* gas-phase abstraction Sb(N(CH3)2)3 + O → Sb(CH3NCH2)(N(CH3)2)2 + OH: PBE0-D3(BJ)//ωB97X-D3(BJ) (remark: the same calculation in ωB97M-V missed its lab check on activation energies; the saddle lies below the separated products) enthalpy of activation at 298 K (triplet pathway, from separated reactants) -140.1 kJ/mol
* gas-phase ligand-exchange reaction TaH3(CH3O)2 + AlH3 → TaH4(CH3O) + AlH2(CH3O): PBE0-D3(BJ)//ωB97X-D3(BJ) (remark: not checked against measurements; the saddle lies below the separated products) activation enthalpy at 298 K relative to the separated reactants on the singlet surface -87.6 kJ/mol
* reaction of Ta(CH3O)I4 with CH3OH to form Ta(CH3O)2I3 and HI in the gas phase: PW6B95-D3(BJ)//ωB97X-D3(BJ) (remark: the same calculation in ωB97M-V missed its lab check on activation energies) activation enthalpy at 298 K relative to the separated reactants on the singlet surface -8.0 kJ/mol
* reaction of RuCl4 with HCOOH to form Ru(HCOO)Cl3 and HCl in the gas phase: r²SCAN-D4//ωB97X-D3(BJ) (remark: the same calculation in ωB97M-V missed its lab check on activation energies; the saddle lies below the separated products; a ground state's spin is unsure) enthalpy of activation at 298 K (triplet pathway, from separated reactants) -0.3 kJ/mol
* gas-phase ligand-exchange reaction TaF5 + GeH4 → TaHF4 + GeH3F: PBE0-D3(BJ)//ωB97X-D3(BJ) (remark: not checked against measurements; the saddle lies below the separated products) activation enthalpy at 298 K relative to the separated reactants on the singlet surface 94.9 kJ/mol
* the gas-phase protolysis Sn(OH)3Cl + H2O → Sn(OH)4 + HCl: PW6B95-D3(BJ)//ωB97X-D3(BJ) (remark: the same calculation in ωB97M-V missed its lab check on activation energies; the saddle lies below the separated products) activation enthalpy at 298 K relative to the separated reactants on the singlet surface 37.3 kJ/mol
* the gas-phase ligand exchange Ti(N(CH3)2)3Cp + AlCl3 → Ti(N(CH3)2)3Cl + AlCpCl2: PW6B95-D3(BJ)//ωB97X-D3(BJ) (remark: not checked against measurements; a lower saddle may exist; a far lower saddle may exist) activation enthalpy at 298 K relative to the separated reactants on the singlet surface -3.1 kJ/mol
* the gas-phase protolysis SiH3N(CH3)2 + PH3 → CH3N(CH3)SiH2PH2 + H2: r²SCAN-D4//ωB97X-D3(BJ) (remark: the same calculation in ωB97M-V missed its lab check on activation energies) activation enthalpy at 298 K relative to the separated reactants on the singlet surface 180.3 kJ/mol
* Ti(CH3)Cl2 + SiCl4 abstraction channel of the gas-phase Ti(CH3)Cl3 + SiCl3 reaction: ωB97M-V//ωB97X-D3(BJ) (remark: this method missed its lab check on activation energies) ΔH‡(298 K) relative to separated reactants on the doublet surface 3.1 kJ/mol
* SiH3N(CH2)(CH3) + CHF3 abstraction channel of the gas-phase SiH3N(CH3)2 + CF3 reaction: ωB97M-V//ωB97X-D3(BJ) (remark: this method missed its lab check on activation energies) ΔH‡(298 K) relative to separated reactants on the doublet surface 13.5 kJ/mol
* gas-phase oxidative-addition pathway from Mo(CO)5 + H2S to MoH(SH)(CO)5: r²SCAN-D4//ωB97X-D3(BJ) (remark: the same calculation in ωB97M-V missed its lab check on activation energies) activation enthalpy at 298 K relative to the separated reactants on the singlet surface -2.5 kJ/mol
* reaction NbBr5(g) + SiHCl3(g) → Nb(SiCl3)Br4(g) + HBr(g): ωB97M-V//ωB97X-D3(BJ) (remark: not checked against measurements) activation enthalpy at 298 K relative to the separated reactants on the singlet surface 120.9 kJ/mol